Simulation summary

A S–Sr defect pair (SO–SrHf) in monoclinic hafnium dioxide (charge +1, spin 1/2, on the O site with 3 Hf at a mean 2.08 Å, about C1 symmetry, nucleus: O with 4 Hf at 2.12 to 2.28 Å, 2.8 Å from the atom with the most spin) was studied in r²SCAN on HSE06 geometries (remark: this charge is never the stable one; in a test radical the isotropic part was over 25% off the all-electron value), where its isotropic ¹⁷O HFCC equals -5.41 MHz and its anisotropic ¹⁷O hyperfine coupling constant b (A∥ = a + 2b) equals -2.48 MHz.